DFT results

## pristine Ru(0001), reaction [C2H3O2]* + CoCp(CO)2 → [C2H3O2]Co(C5H5)(CO)* + CO (CoCp(CO)2 = dicarbonyl(cyclopentadienyl)cobalt) at a full inhibitor layer of acetic acid (bound by AcOH → C2H3O2* + ½ H2; 7.6 per nm²), 1.57 nm² slab cell, gas phase at 10 Pa
transition-state theory on optB88-vdW//r²SCAN+rVV10 results
remark: not checked against measurements; its electronic state is in doubt; with estimated vibrations
Arrhenius activation energy of the reaction from the adsorbed state at 250 °C: 2.24 eV
log10 k_fwd (k_fwd in s⁻¹, adsorbed reactant) at 250 °C: -10.0
log10 of the rate constant of the reverse reaction in s⁻¹ at 250 °C: 10.2
log10 of the reactive sticking probability at 250 °C: -22.8

## a-SiO2 (4.1 OH/nm²), (ethylcyclopentadienyl)(pyrrolyl)ruthenium adsorbed on a full inhibitor layer of (dimethylamino)trimethylsilane (bound by SiMe3(NMe2) + H* → SiC3H9* + C2H7N; 2.8 per nm²), less one molecule per cell,, in-plane cell area 1.45 nm²
r²SCAN+rVV10 results
remark: not checked against measurements; one patch of a glass that a learned potential made; the slab has a lower form
adsorption energy for molecular (undissociated) adsorption, negative if favourable: -0.74 eV

## pristine Co(0001), reaction [C5H14NSi]* + CoCp(CO)2 → C5H5* + [C5H14NSi]Co(CO)2* (CoCp(CO)2 = dicarbonyl(cyclopentadienyl)cobalt) at a full inhibitor layer of (dimethylamino)trimethylsilane (bound by SiMe3(NMe2) → SiC5H14N* + ½ H2; 2.0 per nm²), 1.47 nm² slab cell, gas phase at 10 Pa
transition-state theory on optB88-vdW//r²SCAN+rVV10 results
remark: not checked against measurements; from a constrained structure, not a true saddle; with estimated vibrations
log10 k_fwd (k_fwd in s⁻¹, adsorbed reactant) at 250 °C: -15.1

## Si(100)-(2×1), with one H on each dimer atom, carrying the product of RuO4 → RuO3* + O* (with further changes of bonds, opening one of the surface's Si-Si bonds, with one of its O inserted into a bond of the surface), H2 adsorbed, in-plane cell area 1.18 nm²
transition-state theory on optB88-vdW//r²SCAN+rVV10 results
remark: not checked against measurements; the precursor's own reaction is doubtful; the reference surface relaxed to a lower form
log10 k_des (k_des in s⁻¹) for desorption of the intact molecule at 150 °C: 12.5
log10 k_des (k_des in s⁻¹) for desorption of the intact molecule at 250 °C: 12.6
log10 k_des (k_des in s⁻¹) for desorption of the intact molecule at 350 °C: 12.5
log10 k_des (k_des in s⁻¹) for desorption of the intact molecule at 450 °C: 12.5

## aminated (001) surface of monoclinic HfO2 with bridging NH2 and OH densities of 3.8 and 3.8 nm⁻², respectively, Mo(CO)6 adsorbed, 1.06 nm² slab cell, gas phase at 10 Pa
transition-state theory on ωB97M-V//r²SCAN+rVV10 results
remark: not checked against measurements; the slab has a lower form
log10 θeq of the intact molecule at 250 °C, neglecting reactions: -7.1

## Si0.5Ge0.5(100)-2×1 surface with one hydrogen atom bonded to each end of every dimer, reaction Ge-H* + MoF6 → Ge-F* + MoHF5, 1.22 nm² slab cell, gas phase at 10 Pa
transition-state theory on r²SCAN+rVV10 results
remark: this method missed its lab check on sticking probabilities; a higher saddle may lie on the way; an electron probably moves on adsorption; one random arrangement of the alloy; the path was followed in a higher electronic state; with estimated vibrations
log10(A / s⁻¹) for the reaction from the adsorbed state at 250 °C: 11.2
log10 k_fwd (k_fwd in s⁻¹, adsorbed reactant) at 250 °C: 1.8

## bare TiN(100), reaction [CH3O]* + Mo(CO)6 → [CH3O]Mo(CO)5* + CO at a full inhibitor layer of trimethoxy(propyl)silane (bound by Si(nPr)(OMe)3 → SiC5H13O2* + CH3O*; 1.7 per nm²), 1.78 nm² cell, gas at 10 Pa
transition-state theory on r²SCAN+rVV10 results
remark: not checked against measurements; an unconfirmed saddle; the separated products may be too high; with estimated vibrations
log₁₀ of the net reaction rate per surface site (s⁻¹) at 150 °C, side reactions ignored: -6.7
log₁₀ of the net reaction rate per surface site (s⁻¹) at 250 °C, side reactions ignored: -5.8
log₁₀ of the net reaction rate per surface site (s⁻¹) at 350 °C, side reactions ignored: -5.1

## bare C54-TiSi2(001) slab, reaction Ru(EtCp)(dmpd) → C14H19Ru* + H* (by C-H scission; Ru(EtCp)(dmpd) = (2,4-dimethylpentadienyl)(ethylcyclopentadienyl)ruthenium), 1.57 nm² slab cell, gas phase at 10 Pa
transition-state theory on optB88-vdW//r²SCAN+rVV10 results
remark: r2SCAN+rVV10 missed its lab check on sticking probabilities; a higher saddle may lie on the way; its electronic state is in doubt; the adsorbed molecule has a nearly broken bond; the slab has a lower form; with estimated vibrations
Arrhenius activation energy of the reaction from the adsorbed state at 250 °C: 0.71 eV
log10 k_fwd (k_fwd in s⁻¹, adsorbed reactant) at 250 °C: 6.5

## β-Si3N4(0001) with 6.0 OH and 6.0 NH per nm², carrying the product of O-H* + Ru(EtCp)(NC4H4) → O-Ru(EtCp)* + pyrrole, reaction Ru(EtCp)* + H2 → RuH* + EtCpH, 1.50 nm² slab cell, gas phase at 10 Pa
transition-state theory on ωB97M-V//r²SCAN+rVV10 results
remark: not checked against measurements; a spin crossing wasn't calculated; the saddle may be that of another motion; the slab has a lower form; with estimated vibrations
log10 k_fwd (k_fwd in s⁻¹, adsorbed reactant) at 250 °C: -32.9

## pristine Cu(111), reaction [C6H6N]* + CoCp(CO)2 → C5H5* + [C6H6N]Co(CO)2 (CoCp(CO)2 = dicarbonyl(cyclopentadienyl)cobalt) at a full inhibitor layer of aniline (bound by aniline → C6H6N* + ½ H2; 5.4 per nm²), 1.48 nm² slab cell, gas phase at 10 Pa
transition-state theory on rev-vdW-DF2//r²SCAN+rVV10 results
remark: not checked against measurements; from a constrained structure, not a true saddle; the final products' energy is unknown; the top may be a constrained point on the way into the layer; with estimated vibrations
log₁₀ of the net reaction rate per surface site (s⁻¹) at 150 °C, side reactions ignored: -83.2
log₁₀ of the net reaction rate per surface site (s⁻¹) at 250 °C, side reactions ignored: -67.6
log₁₀ of the net reaction rate per surface site (s⁻¹) at 350 °C, side reactions ignored: -56.9

## pristine W(110), isopropoxodimethylaluminium adsorbed on a full inhibitor layer of butanethiol (bound by BuSH → C4H9S* + ½ H2; 6.1 per nm²), less one molecule per cell,, in-plane cell area 1.48 nm²
transition-state theory on r²SCAN+rVV10 results
remark: not checked against measurements; the reference layer relaxed to a lower form; with estimated vibrations
log10 k_des (k_des in s⁻¹) for desorption of the intact molecule at 150 °C: 12.0

## amorphous MoO3 with 4.1 OH per nm² (a model of molybdenum's native oxide), reaction O-H* + Ru(tmm)(CO)3 → O-Ru(CO)3(tmm·H)* (Ru(tmm)(CO)3 = tricarbonyl(trimethylenemethane)ruthenium) at a full inhibitor layer of pyridine (bound by pyridine → C5H4N* + H*; 2.0 per nm²), 1.46 nm² cell
r²SCAN+rVV10 results
remark: not checked against measurements; a structure isn't fully relaxed; from a constrained structure, not a true saddle; one patch of a glass that a learned potential made
transition-state energy referenced to the reactants at infinite separation: 0.16 eV
activation energy Ea referenced to the adsorbed state: 1.05 eV
ΔE‡ shift of the TS level by the inhibitor (inhibited − uninhibited, best site on each): 0.11 eV

## hydroxylated monoclinic ZrO2(-111), with 4.5 bridging OH per nm², (benzene)(1,3-cyclohexadiene)ruthenium adsorbed, 1.33 nm² cell
r²SCAN+rVV10 results
change in surface dipole moment per simulation cell upon adsorption (positive when its positive end faces outward): 0.39 e Å
zero-point energy (ZPE) contribution to the adsorption energy: 0.04 eV
ΔS_ads^harm at 250 °C, 1 bar: -194 J/(mol K)

## bare Pt(111), reaction [C4H9O3P]H* + MoO2Cl2 → [C4H9O3P]MoO2Cl* + HCl at a full inhibitor layer of butylphosphonic acid (bound by BuPO3H2 → PC4H10O3* + ½ H2; 4.8 per nm²), 1.67 nm² cell, gas at 10 Pa
transition-state theory on r²SCAN+rVV10 results
remark: not checked against measurements; a chelated product may be lower; with estimated vibrations
log10 of the rate constant of the reverse reaction in s⁻¹ at 400 °C: 12.2

## pristine Ir(111), reaction HfCl4 → HfCl3* + Cl* at a full inhibitor layer of (dimethylamino)trimethylsilane (bound by SiMe3(NMe2) → SiC5H14N* + ½ H2; 1.9 per nm²), less one molecule per cell,, in-plane cell area 1.59 nm²
r²SCAN+rVV10 results
remark: not checked against measurements
transition-state energy referenced to the reactants at infinite separation: -2.08 eV
activation energy Ea referenced to the adsorbed state: 0.49 eV
ΔE‡ shift of the TS level by the inhibitor (inhibited − uninhibited, best site on each): -0.30 eV
reaction energy with the products still adsorbed, referenced to the separated reactants: -2.26 eV

## a-Al2O3 (7.2 OH/nm²), reaction O-H* + MoO2Cl2 → O-MoO2Cl* + HCl at a full inhibitor layer of octylphosphonic acid (bound by OctPO3H2 → OctPO3H2*; 4.5 per nm²), less one molecule per cell,, in-plane cell area 1.11 nm²
ωB97M-V//r²SCAN+rVV10 results
remark: not checked against measurements; from a constrained structure, not a true saddle; one patch of a glass that a learned potential made; the reference layer relaxed to a lower form; the slab has a lower form; the top may be a constrained point on the way into the layer
transition-state energy referenced to the reactants at infinite separation: 0.07 eV

## RuO2(110) (clean surface), reaction HfCl4 → HfCl3* + Cl* at a full inhibitor layer of aniline (bound by aniline → C6H6N* + H*; 1.7 per nm²), in-plane cell area 1.18 nm²
rev-vdW-DF2//r²SCAN+rVV10 results
remark: not checked against measurements; its electronic state is in doubt; r2SCAN+rVV10's magnetism here may be an artefact; the inhibitors move aside, over an unknown barrier
reaction energy with the products still adsorbed, referenced to the separated reactants: -2.81 eV

## amorphous TiO2 with 4.1 OH per nm², carrying the product of O-H* + Mo(PhEt)2 → O-Mo(PhEt)(PhEt·H)*, H2 adsorbed, 1.46 nm² cell
HSE06-D3(BJ)//r²SCAN+rVV10 results
remark: not checked against measurements; one patch of a glass that a learned potential made; the precursor's own reaction is doubtful
adsorption energy for molecular (undissociated) adsorption, negative if favourable: -0.12 eV

## AlN(0001), with NH2 on three in four of the top Al atoms and NH3 on the rest, carrying the product of N-H* + Ru(acac)2(CO)2 → N-Ru(acac)(CO)2* + Hacac, reaction Ru(acac)(CO)2* + H2 → RuH(CO)2* + Hacac, 1.00 nm² slab cell, gas phase at 10 Pa
transition-state theory on r²SCAN+rVV10 results
remark: not checked against measurements; the polar slab has an unscreened field; the precursor's own reaction is doubtful
activation energy from the local Arrhenius slope for gaseous product desorption at 250 °C: 0.75 eV
log₁₀ of the Arrhenius prefactor for desorption of the gaseous reaction product, in s⁻¹, at 250 °C: 16.8
250 °C desorption rate constant of the gaseous product, as log10(k/s⁻¹): 9.6

## pristine Mo(110), reaction AlCl3 → AlCl* + Cl* + Cl* (in which further bonds part too), in-plane cell area 1.12 nm²
r²SCAN+rVV10 results
remark: not checked against measurements; other bonds change too
reaction energy with the products still adsorbed, referenced to the separated reactants: -3.89 eV

## wurtzite-type CoO(0001) surface with a bridging OH coverage of 5.7 nm⁻² (model of the native oxide of Co), reaction O-[C6H11]* + MoCl5 → O-MoCl4* + [C6H11]Cl* at a full inhibitor layer of 3-hexyne (bound by hexyne + H* → C6H11*; 2.8 per nm²), 1.40 nm² slab cell, gas phase at 10 Pa
transition-state theory on rev-vdW-DF2//r²SCAN+rVV10 results
remark: not checked against measurements; a higher saddle may lie on the way; a product has no bond to the surface, and might desorb; a surface atom is drawn up, over an unknown barrier; an unconfirmed saddle; its electronic state is in doubt; other bonds change too; the adsorbed precursor is ionized, so this holds only at about one per cell; this method nearly closes the oxide's gap; with estimated vibrations
log₁₀ of the net reaction rate per surface site (s⁻¹) at 250 °C, side reactions ignored: -17.2
log₁₀ of the net reaction rate per surface site (s⁻¹) at 400 °C, side reactions ignored: -13.5
log₁₀ of the net reaction rate per surface site (s⁻¹) at 550 °C, side reactions ignored: -11.1

## NiAl(110) (clean surface), reaction MoO2Cl2 → MoOCl2* + O* at a full inhibitor layer of butanethiol (bound by BuSH → C4H9S* + ½ H2; 6.5 per nm²), less one molecule per cell,, in-plane cell area 0.92 nm²
r²SCAN+rVV10 results
remark: not checked against measurements; the inhibitors move aside, over an unknown barrier; the reference layer relaxed to a lower form
reaction energy with the products still adsorbed, referenced to the separated reactants: -2.74 eV

## W-terminated WC(0001), bare, reaction MoO2Cl2 → MoO2Cl* + Cl* at a full inhibitor layer of (dimethylamino)trimethylsilane (bound by SiMe3(NMe2) → SiC4H12N* + CH3*; 1.1 per nm²), in-plane cell area 0.88 nm²
rev-vdW-DF2//r²SCAN+rVV10 results
remark: not checked against measurements
reaction energy with the products still adsorbed, referenced to the separated reactants: -4.27 eV

## bare cubic TaN(100), distorted versus amorphous SiO2 with 4.1 OH per nm², initial uptake of (cyclopentadienyl)trimethoxohafnium with no inhibitor, 10 Pa precursor partial pressure
transition-state theory on optB88-vdW//r²SCAN+rVV10 (no better than guessing on published processes) results
remark: r2SCAN+rVV10 missed its lab check on sticking probabilities; first steps on ideal surfaces, not a film's selectivity; one patch of a glass that a learned potential made; the slab has a lower form; this approach missed its lab check on selectivity; uptake on TaN(100) may be too high
decimal log of the ratio of uptake rates on TaN(100) and on SiO2 at 150 °C: 0.0
decimal log of the ratio of uptake rates on TaN(100) and on SiO2 at 250 °C: 0.0
decimal log of the ratio of uptake rates on TaN(100) and on SiO2 at 350 °C: 0.1